Simulation summary

When an In atom (neighbours O at 2.10, 2.14, 2.17, 2.19, 2.25 and 2.33 Å; nearest metal Zn at 3.00 Å) in low-density amorphous structure of InGaZnO4 at 5.24 grams per cubic centimetre (defect-free, quenched sample 2) is calculated with r2SCAN ΔSCF (remark: not checked against measurements; a learned potential made the glass), the In 3d core-level binding energy shift relative to the In average in the defect-free film is -0.04 eV. We ran LAK ΔSCF on r2SCAN geometries on an In atom (neighbours O at 2.02, 2.06, 2.15, 2.22 and 2.53 Å; nearest metal Ga at 2.98 Å; 3.55 Å from the defect) at interstitial H (charge +1; as a hydroxyl; nearest metals Ga at 2.3 Å, Ga at 2.5 Å, Zn at 2.6 Å, In at 2.7 Å and Zn at 3.2 Å) in amorphous indium gallium zinc oxide with an atomic ratio of In:Ga:Zn = 2:2:1 (remark: not checked against measurements; a learned potential made the glass; without the cell's charged background, about 0.2 eV higher per unit of positive charge) and found that its In 3d core-level binding energy shift relative to the In average in the defect-free film is 0.69 eV. When an In atom (with a share of the trapped electrons; neighbours O at 2.06, 2.07, 2.17, 2.26 and 2.27 Å; nearest metal In at 3.02 Å; 4.7 Å from the defect) at an O vacancy holding one H (charge -1; as H on metal; the missing O was bonded to 2 In, 1 Ga and 1 Zn; nearest metals Zn at 1.9 Å, Ga at 2.0 Å, In at 2.1 Å, In at 2.4 Å and Ga at 3.4 Å) in amorphous indium gallium zinc oxide with an atomic ratio of In:Ga:Zn = 3:1:2 is calculated with r2SCAN ΔSCF (remark: not checked against measurements; a learned potential made the glass; it may ionize in a larger cell; metals trap two of the electrons, and in HSE06 such forms are almost never as stable as charge +1; without the cell's charged background, about 0.2 eV higher per unit of positive charge), the In 3d core-level binding energy shift relative to the In average in the defect-free film is -0.28 eV. When an In atom (with a share of the trapped electrons; neighbours O at 2.14, 2.18, 2.33 and 2.60 Å; nearest metal In at 2.81 Å; 4.12 Å from the defect) at interstitial H (charge -1; as a hydroxyl; nearest metals Zn at 2.3 Å, Zn at 2.4 Å, In at 2.5 Å, In at 2.7 Å and In at 3.3 Å) in amorphous In-Ga-Zn oxide (In:Ga:Zn = 2:1:2) is calculated with LAK ΔSCF on r2SCAN geometries (remark: not checked against measurements; a learned potential made the glass; metals trap two of the electrons, and in HSE06 such forms are almost never as stable as charge +1; includes a lasting rearrangement of the glass; without the cell's charged background, about 0.2 eV higher per unit of positive charge), the In 3d core-level binding energy shift relative to the In average in the defect-free film is -0.18 eV.